First-principles data

(100)-oriented MoCoNi2 surface [I4/mmm, No. 139], 3.5 Å film / HSE06 hybrid DFT (remark: doubtful: it includes the strain energy of another functional's geometry) / specific surface energy 2.7 J/m2
Ti4AuZnC2 [P-6m2, No. 187], nitrogen-for-carbon substitution (N(C)), 1 in 8 / r2SCAN meta-GGA / lattice constant a 3.047 angstrom / lattice parameter c 13.62 angstrom / ⟨d⟩ from the doped site to its 6 NNs 2.093 angstrom / relative variation of the volume per atom -0.561 %
Ag7InSn2 [C2/m, No. 12] / PET-OMat-S (machine-learned potential) / bulk modulus K 70 GPa
(11-20)-oriented ordered InP0.5As0.25Sb0.25 surface [P3m1, No. 156], 4.3 Å film / DFT (PBEsol) / electron affinity 3.6 eV